First-principles data

TiAs2 (P6422) | DFT-HSE06 (remark: without LO-TO splitting) | top zone-centre optical mode 253 cm^-1